{"compound": "Si dangling bond backed by two Si and one O near the SiO2/Si0.75Ge0.25(001) interface, with the Si0.75Ge0.25 strained to Si", "system": "0.7 Å into the Si0.75Ge0.25 from interface 2, total charge 0, reaction: Si-H + HF → Si-F + H2", "method": "RPBE", "remark": "one path at one site in one model; an end point may not be fully relaxed; not checked against measurements", "E_rel of the initial state (ref. charge-neutral passivated site alone and free HF) [eV]": 0.57, "energy of the activated complex (ref. charge-neutral passivated site alone and free HF) [eV]": 1.77, "asymptotic reaction energy (separated reactants to separated products) [eV]": -0.80}
{"compound": "a Ga dangling bond (backed by two As and one O) near the interface of Al2O3 on cation-terminated In0.5Ga0.5As(001)", "system": "0.5 Å into the In0.5Ga0.5As from interface 2, the lower cation-terminated (001) face of In0.5Ga0.5As against Al2O3, total charge 0, reaction: Ga-H + HF → Ga-F + H2", "method": "DFT (r2SCAN)", "remark": "one path at one site in one model; not checked against measurements", "E_rel of the initial state (ref. charge-neutral passivated site alone and free HF) [eV]": -0.42, "energy of the activated complex (ref. charge-neutral passivated site alone and free HF) [eV]": -0.30, "final-state energy relative to the isolated neutral passivated site and gas-phase HF [eV]": -1.10, "asymptotic reaction energy (separated reactants to separated products) [eV]": -1.22}
{"compound": "Si4O5N2 on Si(001)", "system": "Si dangling bond (backed by three Si, a centre of the Pb family) near the interface, 0.9 Å into the Si from interface 1, total charge 0, reaction: Si-H + HF → Si-F + H2", "method": "hybrid DFT (HSE06)", "remark": "one path at one site in one model; the reactants have a lower arrangement; not checked against measurements", "E_rel of the initial state (ref. charge-neutral passivated site alone and free HF) [eV]": 0.75}
{"compound": "a Si dangling bond (backed by three N) near the interface of Si3N4 on the polar faces of GaN", "system": "5.1 Å into the amorphous Si3N4 from interface 2, the N face, (000-1), of GaN against Si3N4, total charge 0, reaction: Si-H + HF → Si-F + H2", "method": "hybrid DFT (HSE06)", "remark": "one path at one site in one model; not checked against measurements", "E_rel of the initial state (ref. charge-neutral passivated site alone and free HF) [eV]": 0.23, "energy of the activated complex (ref. charge-neutral passivated site alone and free HF) [eV]": 1.98, "final-state energy relative to the isolated neutral passivated site and gas-phase HF [eV]": 1.23, "asymptotic reaction energy (separated reactants to separated products) [eV]": -1.07}
{"compound": "a Si dangling bond (backed by two C and one N) near the interface of nitrided SiO2 on 4H-SiC(11-20)", "system": "0.6 Å into the 4H-SiC from interface 1, total charge 0, reaction: Si-H + HF → Si-F + H2", "method": "r²SCAN+rVV10", "remark": "one path at one site in one model; not checked against measurements", "E_rel of the initial state (ref. charge-neutral passivated site alone and free HF) [eV]": -0.10, "energy of the activated complex (ref. charge-neutral passivated site alone and free HF) [eV]": 1.10, "asymptotic reaction energy (separated reactants to separated products) [eV]": -1.50}
{"compound": "near-interface Si dangling bond with two O and one Si back-bonds at SiO2 on Si(110)", "system": "1.4 Å into the amorphous SiO2 from interface 1, total charge 0, reaction: Si-H + HF → Si-F + H2", "method": "RPBE", "remark": "one path at one site in one model; not checked against measurements", "E_rel of the initial state (ref. charge-neutral passivated site alone and free HF) [eV]": 0.09, "energy of the activated complex (ref. charge-neutral passivated site alone and free HF) [eV]": 1.57, "asymptotic reaction energy (separated reactants to separated products) [eV]": -1.18}